pristine Mo(110), surface Mo atom (bonded to H and 10 Mo, and to 2 C of the adsorbate; 0.1 Å above the adsorbate-free surface's top heavy atom) beside reacted EtI (split into C2H5 (on Mo) and I (on Mo)), at a coverage of 0.89/nm²
functional: r2SCAN+rVV10
remark: other products may be lower
Mo-H bond distance: 2.01 Å
length of the shortest molybdenum–molybdenum bond: 2.73 Å
Mo-Mo bond length (max): 3.18 Å
shortest surface–adsorbate Mo–C distance: 2.36 Å
largest Mo(surface)–C(adsorbate) bond distance: 2.51 Å